PBEsol run on NaZnAsO4 (sodium zinc arsenate) (I-4, no. 82) finished: E_f = -1.6 eV atom⁻¹
r²SCAN run on SnHgRb2Se4 (I-42m, no. 121) finished: E_f = -0.9 eV atom⁻¹
revTPSS run on Hf4Si2AsS (P-6m2, no. 187) finished: E_f = -1.0 eV atom⁻¹
PET-OMat-S (machine-learned potential) run on Bi3Al2Ga (P3m1, no. 156) finished: E_f = 0.1 eV atom⁻¹
optPBE-vdW run on C14H4F6N4 (P-1, no. 2) finished: E_f = -0.5 eV atom⁻¹
HSE06 run on NiCo (P4/nmm, no. 129) (remark: doubtful: it includes the strain energy of another functional's geometry) finished: E_f = 0.0 eV atom⁻¹
r²SCAN+SOC run on TiNb2Si3Ge3 (C2) finished: E_f = -0.4 eV atom⁻¹
rMS-RPBEl run on HgNa2SiSe3Te (Cm, no. 8) (remark: doubtful: it includes the strain energy of another functional's geometry) finished: E_f = -0.6 eV atom⁻¹
r²SCAN run on Cr5MgSe8 (F-43m, no. 216) finished: E_f = -0.9 eV atom⁻¹
PBEsol run on B4AlP3As2 (Imm2, no. 44) finished: E_f = -0.2 eV atom⁻¹
PET-OMAD-S (machine-learned potential) run on In2Ba3Ge4 (C2/m, no. 12) finished: E_f = -0.5 eV atom⁻¹
r²SCAN+rVV10+SOC run on NbK3Se2Te2 (Fmm2, no. 42) finished: E_f = -1.1 eV atom⁻¹
LDA run on SnPbLi2 (F-43m, no. 216) finished: E_f = -0.2 eV atom⁻¹
r²SCAN run on MnFeHfSi2 (I-4m2) (remark: doubtful) finished: E_f = -0.5 eV atom⁻¹
PBEsol run on AuCr3 (Pm-3n, no. 223) finished: E_f = 0.3 eV atom⁻¹
r²SCAN+rVV10 run on In2NiIr2Nb3Mg (Amm2, no. 38) finished: E_f = -0.3 eV atom⁻¹